At the HSE03 level, a Si atom occupying a Te lattice site in zinc-blende cadmium(II) telluride (with 6.25% silicon) shows a computed largest energy gap near the Fermi level of 0.807 eV, a net spin magnetisation per cell of 2 μB and a maximum site-projected spin moment of 0.278 μB. In the lab, undoped CdTe (zinc blende, F-43m) shows a band gap of 1.47 eV (298 K).